First-principles data

Ga2SbS4 [I4/m] | rMS-RPBEl | near-Fermi-level density of states (DOS, window half-width ≈ 0.2 eV) 0.654 states/eV per atom
MnPd4Cu4(100) surface [I4/mmm], 7.9 Å thick film | HSE06 | near-Fermi-level density of states (DOS, window half-width ≈ 0.2 eV) 0.258 states/eV per atom | spin polarization near EF -14.32 % | largest local magnetic moment (spin contribution) 4.313 μB
NiTe [R3m], (11-20) surface, 15.5 Å film | PBEsol | near-Fermi-level density of states (DOS, window half-width ≈ 0.2 eV) 0.553 states/eV per atom
Ta4NbMo5 [P4/mmm] | MVS | near-Fermi-level density of states (DOS, window half-width ≈ 0.2 eV) 0.714 states/eV per atom
Ca2AlSi, (010) film, slab thickness of about 11 Å, indexed in the ordered cell, Ca atoms nearest the surface replaced with Sr | HISS | near-Fermi-level density of states (DOS, window half-width ≈ 0.2 eV) 0.327 states/eV per atom
Mg5Zn(11-20) surface [P-6m2], 9.4 Å thick film | r²SCAN (remark: doubtful) | near-Fermi-level density of states (DOS, window half-width ≈ 0.2 eV) 0.404 states/eV per atom
YPd2Au8(100) surface [C2/m], 21.6 Å thick film | r2SCAN+rVV10+SOC | near-Fermi-level density of states (DOS, window half-width ≈ 0.2 eV) 0.375 states/eV per atom
WRu3(100) surface [I4/mmm], 3.8 Å thick film | r²SCAN | near-Fermi-level density of states (DOS, window half-width ≈ 0.2 eV) 1.442 states/eV per atom
SbGaTe3 [P21/m] | rVV10 | near-Fermi-level density of states (DOS, window half-width ≈ 0.2 eV) 0.136 states/eV per atom | shear modulus (VRH average) 11.03 GPa | Hill-averaged Young's modulus 28.54 GPa | isotropic Poisson ratio (VRH) 0.294
Co3PdNi3(100) surface [I4mm], 3.8 Å thick film | r²SCAN | near-Fermi-level density of states (DOS, window half-width ≈ 0.2 eV) 0.872 states/eV per atom | spin polarization near EF -69.37 % | largest local magnetic moment (spin contribution) 2.245 μB
Cu8Al, (100) film, thickness ≈ 8 Å, indexed as {110} in the underlying cubic cell, Ag substituted for the outermost Cu | HSE06 (remark: doubtful) | near-Fermi-level density of states (DOS, window half-width ≈ 0.2 eV) 0.251 states/eV per atom
Ti2MnTe6 [C2/m] | TM | near-Fermi-level density of states (DOS, window half-width ≈ 0.2 eV) 0.458 states/eV per atom | spin polarization near EF 36.82 % | largest local magnetic moment (spin contribution) 3.280 μB
Hf2ZnSi(110) surface [P21/m], 8.9 Å thick film | r2SCAN+SOC | near-Fermi-level density of states (DOS, window half-width ≈ 0.2 eV) 0.650 states/eV per atom
CrIr(110) surface [P4/mmm], 16.8 Å thick film | PBEsol (remark: doubtful: the cells may be in different spin or electronic states, so their differences needn't come from the stated change) | near-Fermi-level density of states (DOS, window half-width ≈ 0.2 eV) 1.216 states/eV per atom
ZrTaC2 [Pmmn] | BLYP | near-Fermi-level density of states (DOS, window half-width ≈ 0.2 eV) 0.284 states/eV per atom
HfCu2Al(10-10) surface [P63/mmc], 7.2 Å thick film | HSE06 | near-Fermi-level density of states (DOS, window half-width ≈ 0.2 eV) 0.354 states/eV per atom
Pu2Ni2Sn [P4/mbm], (100) surface, 10.5 Å film | LDA (remark: not the ground state) | near-Fermi-level density of states (DOS, window half-width ≈ 0.2 eV) 3.537 states/eV per atom | spin polarization near EF 85.86 % | largest local magnetic moment (spin contribution) 4.920 μB
LaYAg2(110) surface [Fm-3m], 13.0 Å thick film | r2SCAN+SOC | near-Fermi-level density of states (DOS, window half-width ≈ 0.2 eV) 0.882 states/eV per atom
VRh3 [Pm-3m] | HSE12s | near-Fermi-level density of states (DOS, window half-width ≈ 0.2 eV) 0.410 states/eV per atom | average band velocity magnitude at EF 6.267 10⁵ m/s
Sc6Ru5Co(001) surface [Immm], 6.7 Å thick film | HSE06 | near-Fermi-level density of states (DOS, window half-width ≈ 0.2 eV) 0.710 states/eV per atom
Nb3WMo2(100) surface [Cmmm], 4.5 Å thick film | r2SCAN+SOC | near-Fermi-level density of states (DOS, window half-width ≈ 0.2 eV) 1.190 states/eV per atom
MgYTl [P-62m], (10-10) surface, 6.5 Å film | r²SCAN | near-Fermi-level density of states (DOS, window half-width ≈ 0.2 eV) 1.078 states/eV per atom
CuGaGe [F-43m], (110) surface, 6.1 Å film | HSE06 | near-Fermi-level density of states (DOS, window half-width ≈ 0.2 eV) 0.447 states/eV per atom
ScHfTi2Sb2(100) surface [I4mm], 3.9 Å thick film | PBEsol | near-Fermi-level density of states (DOS, window half-width ≈ 0.2 eV) 1.853 states/eV per atom